Calculated properties

- monoclinic zirconium oxide, H in an interstitial position next to a substitutional Sc impurity at the Zr site, charge 0, atom: O with 1 H at 0.99 Å, 1 Sc at 2.19 Å, 2 Zr at 2.19 to 2.27 Å and 1 O at 2.60 Å, 1.0 Å from the defect: PBEsol ΔSCF on r2SCAN geometries (remark: such values missed their lab check) O 1s XPS chemical shift vs. the equivalent site in the defect-free crystal 1.70 eV, O 1s BE shift referenced to the mean over O sites in the pristine host 1.48 eV